Computed values

1. Au(111) [Fm-3m] contact to AlInN2(010) [Pmc21] [wurtzite (10-10)], coincidence cell 2: r²SCAN+rVV10 with HSE06 band edges (remark: this method failed a lab check: a barrier's change between two metals on one substrate) electron Schottky barrier 1.01 eV, hole Schottky barrier 1.51 eV
2. Sr2TiO4(110) [I4/mmm] with an AuSn(10-10) [P63/mmc] overlayer: r²SCAN+rVV10 shortest interatomic distance across the interface 2.08 Å, interface dipole Δ 1.16 eV
3. ZnxCd1−xSe (x = 0.5)/Zn0.25Cd0.3125Mg0.4375Se heterojunction (substrate: InP(001)): HSE06 + SOC conduction band offset ΔE_c (positive if lower in the first layer) 0.343 eV, valence band offset ΔE_v (positive if lower in the second layer) 0.312 eV, calculated band gap of the first layer 1.75 eV, calculated band gap of the second layer 2.41 eV
4. TiN(001) in contact with corundum-structured Al2O3(0001): r²SCAN+rVV10 (remark: this method failed a lab check: a work of adhesion's change between two substrates) ideal work of separation 1.10 J m⁻², work of adhesion (lesser of the work of separation and twice the metal surface energy) 1.10 J m⁻², Young contact angle θ_Y 112 degrees
5. Ti6ZnIn (space group P-6m2): r2SCAN meta-GGA rigidity modulus 43 GPa, Young's modulus E 113 GPa
6. Pa-3 RuS2(100) on F-43m SiGe(110): r²SCAN+rVV10 ideal work of separation 1.89 J m⁻², shortest interatomic distance across the interface 2.19 Å, interface dipole Δ -0.348 eV
7. La2GeI2(0001) [R-3m] with an Au(111) [Fm-3m] overlayer: r²SCAN+rVV10 (remark: this method failed a lab check: work of separation) ideal work of separation 0.406 J m⁻²
8. Si(110) [Fd-3m] with an AgAlS2(110) [I-42d] overlayer, coincidence cell 2: r²SCAN+rVV10 ideal work of separation 1.57 J m⁻², shortest interatomic distance across the interface 2.18 Å, interface dipole Δ -0.262 eV
9. MgO(100) [Fm-3m] with a GeTe(100) [Fm-3m] overlayer: r²SCAN+rVV10 ideal work of separation 0.420 J m⁻², shortest interatomic distance across the interface 3.22 Å, interface dipole Δ -0.173 eV
10. Si(110) [Fd-3m] with a ZnSe(110) [F-43m] overlayer, coincidence cell 3: r²SCAN+rVV10 ideal work of separation 1.36 J m⁻², shortest interatomic distance across the interface 2.33 Å, interface dipole Δ -0.431 eV
11. film of a-Nd0.9Zr0.1O1.13N0.28 on GaN: r²SCAN with hybrid band edges (remark: a learned potential made the glass; this method failed a lab check: barrier for electrons; 4f levels left out) conduction band offset (insulator relative to the semiconductor) 0.874 eV
12. Fm-3m Al(111) on I-42d SiO2(101), fit 2: r²SCAN+rVV10 with HSE06 band edges (remark: this method failed a lab check: a barrier's change between two metals on one substrate) electron Schottky barrier 2.70 eV, hole Schottky barrier 5.13 eV; vs measured: Al on SiO2 (amorphous): Schottky barrier for electrons = 3.2 eV (film, zero-field threshold, internal photoemission)